First-principles data

rVV10 run on YAlCl6 in C2 finished: bulk elastic modulus = 18 GPa
MACE-MPA-0 (machine-learned potential) run on MnCo5As in P4/mmm finished: bulk elastic modulus = 152 GPa
rVV10 run on Ti3STe5 in P3m1 finished: bulk elastic modulus = 32 GPa
DFT (PBEsol) run on LaRuRhAs2 in I-4m2 finished: bulk elastic modulus = 113 GPa